Calculated properties

Within RPBE on rescaled r2SCAN geometries, a self-supporting film (orientation (001), thickness 0.61 nm) of titanium aluminide (P4/mmm, no. 123) (indices of the four-atom cell, 3 atomic layers, both faces Al-terminated) (remark: this method missed its lab check on elements' work functions) is found to have a work function of 3.90 eV.
HCOOH on Si(100)-(2×1) with each dimer atom capped by a single H (coverage 0.85 per nm², intact) was studied in r2SCAN+rVV10 (remark: at best metastable, as a reacted form is lower in r2SCAN+rVV10), where its net QTAIM charge of the adsorbate equals -0.04 e and its shift in the local vacuum level above the surface upon adsorption equals -0.23 eV.